Calculations on Re3B (Cmcm) with DFT (r2SCAN) yield a longest Re–neighbour distance in the first coordination sphere of 2.245 Å.